## LiPd2Sn (110) surface in Fm-3m, 8.9 Å thick film
DFT (LDA) results
density of states within about 0.2 eV of the Fermi energy: 0.400 states/eV per atom

## CSi3 in Pm
DFT (PBEsol) results
density of states within about 0.4 eV of the Fermi energy: 0.189 states/eV per atom

## SnGeSe2 in Pmc21, sheet, 2 layers
rev-vdW-DF2 results
remark: doubtful
EA: 4.2 eV

## CdZnCl2Br2 in Cm, ultrathin sheet, 1 ML
SCAN results
remark: doubtful: it includes the strain energy of another functional's geometry
formation energy: -1.2 eV/atom

## Hf3ZrO8 in I-42m
DFT (PBEsol) results
remark: doubtful: it includes the strain energy of another functional's geometry
formation energy: -3.5 eV/atom

## HfTiAg in I4mm
DFT (PBEsol) results
Debye temperature derived from elastic moduli: 287.9 K

## ZnTe in P6422, (11-20) surface, 7.8 Å film
DFT (PBEsol) results
mean nearest-neighbor separation: 2.593 Å
height difference between the highest and lowest nuclei in the film: 6.773 Å
smallest interatomic separation: 2.528 Å

## H8AsPF2 in Cm
DFT (LDA) results
remark: doubtful: it includes the strain energy of another functional's geometry
formation energy: -0.6 eV/atom

## LiBaH3 in Pm-3m
DFT (r2SCAN) results
calculated width of the largest electronic gap close to EF: 2.943 eV
calculated occupied-unoccupied gap: 2.943 eV

## HfSn2SSe5 in Cm, ultrathin sheet, 2-layer
PBE+D3(BJ) results
remark: doubtful
ionization energy: 5.8 eV

## cinnabar-type HgTe (10-10) surface, 9.6 Å thick film
WC results
remark: doubtful: it includes the strain energy of another functional's geometry
surface energy per unit area: 0.5 J/m²

## Na3Li3Cl4I2 (110) surface in P2/m, 6.9 Å thick film
PET-MAD-S 1.6+D3(BJ) (machine-learned potential) results
surface energy per unit area: 0.3 J/m²